Calculated properties

crystal  space group  theory  E_g (HSE06+SOC) [eV]  E_inv (HSE06, negative for inverted bands) [eV]  topological gap (HSE06) [eV]
tetragonal PdO  P42/mmc  HSE06 with spin-orbit coupling  0.84  0.84  0.00
BaSeO3  Pm-3m  HSE06 with spin-orbit coupling  0.25  -2.18  0.25